DFT results

Task: estimate the r²SCAN result for cubic Si (silicon) (space group Fd$\bar{3}$m, no. 227) (shear plane (110), shear direction [001], remaining stresses zero).
Answer: stored elastic energy under 21% shear deformation 225.6 meV per atom, stored elastic energy under 24.5% shear deformation 303.4 meV per atom, stored elastic energy under 28% shear deformation 387.8 meV per atom, stored elastic energy under 31.5% shear deformation 474.5 meV per atom, stored elastic energy under 33.2% shear deformation 517.8 meV per atom and stored elastic energy under 35% shear deformation 554.2 meV per atom

Q: What does GGA-PBEsol give for a self-supporting film (orientation (110), thickness 2.4 nm) of cubic CoAl (cobalt aluminide) (space group Pm$\bar{3}$m, no. 221) (d = 12 ML, current parallel to [1$\bar{1}$0], T = 300 K) (remark: not checked against measurements)?
A: The ballistic conductance per unit width is 11.4 G₀/nm, the area-specific ballistic conductance G$_{bal}$/A is 0.370 ×10¹⁵ S/m², the ballistic conductance per unit area relative to bulk is 0.849 and the bulk-normalized conductivity (CRTA, same τ as bulk) is 0.687.

Task: estimate the r2SCAN on r2SCAN+rVV10 geometries result for a surface O atom (bonded to H and Si, and to B of the adsorbate; donating an H bond to O; level with the adsorbate-free surface's top heavy atom) beside intact adsorbed BF3 on 4H-SiC(0001) surface whose top silicon atoms each carry one chemisorbed OH (surface concentration Γ = 1.02 nm⁻²) (remark: an idealized termination).
Answer: ground-state q$_{Bader}$(O) -1.54 e and Bader charge of O with the core hole (hole charge included) -0.93 e

Task: estimate the r²SCAN result for an O atom (bonded to 2 In and 1 Ga; 3.33 Å from the defect) at an O vacancy (charge +2; the missing O was bonded to 1 In, 1 Ga and 1 Zn; nearest metals In at 2.4 Å, Zn at 2.5 Å, Ga at 3.0 Å, Ga at 3.4 Å and Zn at 3.8 Å) in a-InGaZnO$_4$ (low density, 4.75 g/cc) (remark: not checked against measurements; a learned potential made the glass; includes a lasting rearrangement of the glass; without the cell's charged background, about 0.2 eV higher per unit of positive charge; with the core hole its sign may differ).
Answer: O 1s BE shift (initial state only) vs. mean O BE of the defect-free film 0.26 eV and initial-state contribution to the O 1s binding energy shift, referenced to the same atom with no defect present 0.42 eV

Task: estimate the r2SCAN + Landauer transport result for Mn_Si substitution at the Σ11 (113)[1$\bar{1}$0] STGB in CaF2-type CoSi$_2$ (areal solute density 1.07 atoms/nm²) (remark: this method missed its lab check on pure metals' clean boundaries; what a magnetic solute adds depends strongly on the functional; may not be converged).
Answer: specific resistance, ↑ spin channel only 3.00 fΩ m² and RA of the spin-down channel alone 3.49 fΩ m²

Q: What does r2SCAN on r2SCAN+rVV10 geometries give for a surface Zn atom (bonded to 2 F and O, and to Cl of the adsorbate; 1.4 Å below the adsorbate-free surface's top heavy atom) beside reacted HfCl4 (split into Cl3Hf (on F, O and Zn) and Cl (on Zn)) on fluorinated wurtzite ZnO(10-10), with 11.9 F per nm² (surface concentration Γ = 0.75 nm⁻²) (remark: the surface is metastable, as it has a lower form; other products may be lower)?
A: The ground-state q$_{Bader}$(Zn) is 1.38 e and the Bader charge of Zn with the core hole (hole charge included) is 1.97 e.

Task: estimate the r²SCAN result for Pca21-phase ZrO$_2$ with Ta on 12.5% and vacancies on 3.12% of the cation sites, the vacancies compensating the dopant charge (fully relaxed, single Zr$_{27}$Ta$_4$O$_{64}$ SQS) (remark: not checked against measurements).
Answer: a 5.271 Å, cell parameter b 5.044 Å and unit-cell edge c 5.081 Å

Task: estimate the RPBE result for a single Ta adatom on the Si/Ta-terminated surface of the CuAl$_2$-type Ta$_2$Si(101) slab (unreconstructed, termination with the lowest surface energy) (remark: the same calculation in r2SCAN missed its lab check on pure metals' adatoms; its lowest form is Ta on Si's site plus Si adatom; a lower path may exist; this ideal face wouldn't be stable in equilibrium).
Answer: migration barrier across [$\bar{1}$$\bar{1}$1] 2.49 eV, activation energy for diffusion perpendicular to [$\bar{1}$$\bar{1}$1] (formation + migration), stoichiometric crystal at 300 °C 2.78 eV and E$_m$ across [$\bar{1}$$\bar{1}$1] (from the lowest metastable state on the path) 2.29 eV